- Sc4BSe3 (R-3m), (01-18) surface plane: r2SCAN surface energy γ 0.68 J m⁻²